compound; space group; theory; result
Si3O2F6; C2/c; r2SCAN with independent particles and HSE06's gap; "electronic permittivity by independent particles 2.18; limiting solar efficiency of a film 500 nm thick 10.6 %; absorption coefficient at 589 nm 0.00 per μm"
Ba2CuWO6; I4/mmm; r2SCAN+U with independent particles and r2SCAN+U's gap; "electronic permittivity by independent particles 5.37; absorption coefficient at 589 nm 0.00 per μm"